Computed values

Co2NiAl3 (space group Cmcm)
functional: DFT (r2SCAN)
E_f: -0.6 eV/atom

ThLaGeAs (space group No. 123)
functional: DFT (r2SCAN)
E_f: -1.4 eV/atom